[HSE06 on r2SCAN geometries] amorphous Ga-Zn mixed oxide with a molar Ga-to-Zn ratio of 2:1, O atom (bonded to 2 Ga and 1 Zn; 3.11 Å from the defect) at an O vacancy (charge +2; the missing O was bonded to 3 Ga; nearest metals Ga at 2.7 Å, Ga at 2.7 Å, Ga at 3.3 Å, Zn at 3.3 Å and Ga at 3.3 Å) (remark: such values missed their lab check; a learned potential made the glass): ¹⁷O QCC (C_Q) = 5.67 MHz
[LAK on r2SCAN geometries] amorphous In-Ga mixed oxide with a molar In-to-Ga ratio of 1:2, O atom (bonded to 1 In and 2 Ga; 2.53 Å from the defect) at an O vacancy holding one H (charge +1; as H on metal; the missing O was bonded to 3 Ga; nearest metals Ga at 1.6 Å, Ga at 2.8 Å, Ga at 2.9 Å, In at 3.1 Å and Ga at 3.5 Å) (remark: such values missed their lab check; a learned potential made the glass): ¹⁷O QCC (C_Q) = 4.44 MHz
[DFT-r2SCAN] amorphous In-Ga oxide (In:Ga = 1:5), O atom (bonded to 2 In and 1 Ga; 2.98 Å from the defect) at an O vacancy (charge 0; the missing O was bonded to 1 In and 2 Ga; nearest metals Ga at 1.3 Å, Ga at 1.4 Å, In at 2.6 Å, Ga at 3.3 Å and In at 3.7 Å) (remark: such values missed their lab check; a learned potential made the glass): ¹⁷O QCC (C_Q) = 4.78 MHz, EFG asymmetry parameter η = 0.52
[DFT-r2SCAN] am-InGaZnO4, O atom (bonded to 1 In and 3 Zn; 3.52 Å from the defect) at an O vacancy with one H 2.2 Å away (charge -1; as H on metal; the missing O was bonded to 1 In, 1 Ga and 1 Zn; the metals nearest to the vacant site are In at 1.6 Å, Ga at 1.7 Å, Zn at 2.5 Å, Zn at 2.7 Å and Ga at 3.7 Å) (remark: such values missed their lab check; a learned potential made the glass; metals trap two of the electrons, and in HSE06 such forms are almost never as stable as charge +1): ¹⁷O QCC (C_Q) = 1.43 MHz, EFG asymmetry parameter η = 0.62
[LAK on r2SCAN geometries] amorphous Ga-Zn mixed oxide with a molar Ga-to-Zn ratio of 1:2, O atom (bonded to 2 Ga and 1 Zn; 3.86 Å from the defect) at interstitial H (charge -1; as H on metal; nearest metals Zn at 1.7 Å, Zn at 1.8 Å, Zn at 1.9 Å, Zn at 2.6 Å and Zn at 3.3 Å) (remark: such values missed their lab check; a learned potential made the glass; usually not the lowest form at this charge): ¹⁷O QCC (C_Q) = 4.37 MHz
[HSE06 on r2SCAN geometries] amorphous indium gallium zinc oxide with an atomic ratio of In:Ga:Zn = 1:4:1, O atom (of a hydroxyl; neighbours Ga at 2.00 Å (which has 5 O), Zn at 2.00 Å (4 O), Zn at 2.12 Å (4 O); H at 0.981 Å; 0.98 Å from the defect) at interstitial H (charge -1; as a hydroxyl; nearest metals Zn at 2.4 Å, Ga at 2.5 Å, Zn at 2.6 Å, Ga at 2.6 Å and In at 3.1 Å) (remark: such values missed their lab check; a learned potential made the glass; metals trap two of the electrons, and in HSE06 such forms are almost never as stable as charge +1; includes a lasting rearrangement of the glass): ¹⁷O QCC (C_Q) = -4.52 MHz, EFG asymmetry parameter η = 0.55
[r2SCAN with semicore states] amorphous indium gallium zinc oxide with an atomic ratio of In:Ga:Zn = 3:2:1, O atom (bonded to 2 In and 2 Zn at 1.93 to 2.22 Å), quenched sample no. 4, free of defects (remark: such values missed their lab check; a learned potential made the glass): ¹⁷O QCC (C_Q) = 2.53 MHz
[LAK on r2SCAN geometries] amorphous In-Ga-Zn oxide (In:Ga:Zn = 2:3:1), O atom (bonded to 2 In and 1 Ga at 1.95 to 2.04 Å), defect-free, quenched sample 4 (remark: such values missed their lab check; a learned potential made the glass): ¹⁷O QCC (C_Q) = 2.37 MHz
[HSE06 on r2SCAN geometries] amorphous In-Ga mixed oxide with a molar In-to-Ga ratio of 2:1, O atom (bonded to 2 In and 1 Ga; 2.89 Å from the defect) at an O vacancy (charge 0; the missing O was bonded to 2 In and 1 Ga; nearest metals Ga at 1.6 Å, In at 2.0 Å, In at 2.6 Å, In at 3.1 Å and In at 3.4 Å) (remark: such values missed their lab check; a learned potential made the glass): ¹⁷O QCC (C_Q) = 6.34 MHz
[DFT-r2SCAN] amorphous Ga-Zn mixed oxide with a molar Ga-to-Zn ratio of 1:1, O atom (bonded to 2 Ga and 1 Zn; 2.81 Å from the defect) at an O vacancy (charge +2; the missing O was bonded to 2 Ga and 1 Zn; nearest metals Ga at 2.0 Å, Ga at 2.1 Å, Zn at 2.1 Å, Ga at 2.2 Å and Ga at 3.2 Å) (remark: such values missed their lab check; a learned potential made the glass; includes a lasting rearrangement of the glass): ¹⁷O QCC (C_Q) = 5.19 MHz, EFG asymmetry parameter η = 0.81
[DFT-r2SCAN] amorphous In-Zn mixed oxide with a molar In-to-Zn ratio of 5:1, O atom (bonded to 3 In; 3.26 Å from the defect) at an O vacancy holding one H (charge +1; as H on metal; the missing O was bonded to 3 In; nearest metals In at 2.1 Å, In at 2.3 Å, In at 2.4 Å, Zn at 3.1 Å and In at 3.8 Å) (remark: such values missed their lab check; a learned potential made the glass): ¹⁷O QCC (C_Q) = -4.96 MHz, EFG asymmetry parameter η = 0.74